First-principles data

With r2SCAN meta-GGA, we obtain for monoclinic Sc$_8$C$_3$As$_2$ (C2/m, no. 12) an average net Bader charge per Sc atom of 1.46 e, an average net Bader charge per C atom of -2.47 e and an average net Bader charge per As atom of -2.13 e.
Calculations on NiAuS2 (P63/mmc) with r2SCAN meta-GGA yield an average net Bader charge per Ni atom of 0.79 e, an average net Bader charge per Au atom of 0.16 e and an average net Bader charge per S atom of -0.47 e.
Calculations on hexagonal LuCo$_6$Ge$_6$ (P6/mmm, no. 191) with r2SCAN meta-GGA yield an average net Bader charge per Lu atom of 1.62 e, an average net Bader charge per Co atom of -0.16 e and an average net Bader charge per Ge atom of -0.11 e.
With r2SCAN+U, we obtain for monoclinic Cu$_2$MgV$_2$O$_8$ (C2/m, no. 12) an average net Bader charge per Cu atom of 1.28 e, an average net Bader charge per Mg atom of 1.77 e, an average net Bader charge per V atom of 2.27 e and an average net Bader charge per O atom of -1.11 e.
Calculations on TaPtSe5 (Cmcm) with r2SCAN+rVV10 yield an average net Bader charge per Pt atom of 0.12 e, an average net Bader charge per Ta atom of 1.85 e and an average net Bader charge per Se atom of -0.39 e.
With r2SCAN meta-GGA, we obtain for monoclinic Sc$_3$ZrSn (P2$_1$/m, no. 11) an average net Bader charge per Sc atom of 1.03 e, an average net Bader charge per Zr atom of -0.86 e and an average net Bader charge per Sn atom of -2.23 e.
With r2SCAN meta-GGA, we obtain for orthorhombic Hf$_3$RhSi$_3$ (Cmcm, no. 63) an average net Bader charge per Hf atom of 1.47 e, an average net Bader charge per Rh atom of -1.54 e and an average net Bader charge per Si atom of -0.96 e.
With r2SCAN meta-GGA, we obtain for orthorhombic Y$_2$ScZn (Imm2, no. 44) an average net Bader charge per Zn atom of -2.04 e.
Calculations on Ba2PtSi (R3m) with r2SCAN+rVV10 yield an average net Bader charge per Ba atom of 0.86 e, an average net Bader charge per Pt atom of -1.52 e and an average net Bader charge per Si atom of -0.19 e.
With r2SCAN meta-GGA, we obtain for monoclinic CsCN$_5$ (P2$_1$/c, no. 14) an average net Bader charge per Cs atom of 0.90 e, an average net Bader charge per C atom of 1.44 e and an average net Bader charge per N atom of -0.47 e.
Calculations on tetragonal HfP$_2$ (I4/mcm, no. 140) with r2SCAN meta-GGA yield an average net Bader charge per Hf atom of 1.87 e and an average net Bader charge per P atom of -0.93 e.
With r2SCAN meta-GGA, we obtain for orthorhombic YVPt$_2$Sn$_2$ (Pmn2$_1$, no. 31) an average net Bader charge per Y atom of 1.73 e, an average net Bader charge per V atom of 1.28 e, an average net Bader charge per Pt atom of -1.74 e and an average net Bader charge per Sn atom of 0.23 e.